DFT results

ordered Ga0.75Al0.25As (space group #38), shear strain of +2.25% between the [100] and [010] directions | GLLB-SC | theoretical min. direct gap: 1.146 eV; vs experimental value: Ga0.75Al0.25As (alloy, F-43m): band gap 1.81 eV (film, 300 K, direct, reflectivity)
ordered Ge0.25Si0.75O2 (space group #65), (010) in-plane biaxial strain of +3% | HSE06@PBE | theoretical min. direct gap: 4.814 eV
LiInSe2 (space group Pna21), -3% biaxial strain in the (010) plane | HSE06@PBE | theoretical min. direct gap: 2.549 eV; vs experimental value: unstrained LiInSe2 (orthorhombic, Pna21): band gap 2.86 eV (direct)
InGa3Al2Sb6 (space group P3m1) | r2SCAN | theoretical min. direct gap: 0.223 eV